DFT results

P-3m1 La2O3(0001) on Fm-3m Cu(111) by r2SCAN+rVV10 (remark: this method missed its lab check) → film material's bulk static relative permittivity normal to the interface 24.9, high-frequency relative permittivity ε∞ of the film's bulk crystal along the interface normal 4.42